Computed values

[r²SCAN + spin-orbit coupling] Cs3Li2PbF9 (space group #164): valence-band spin splitting Δv = 0.00 meV, α (VB spin splitting) = 0.00 eV Å, conduction-band spin splitting Δc = 0.00 meV, coefficient α of the linear-in-k spin splitting in the conduction band = 0.00 eV Å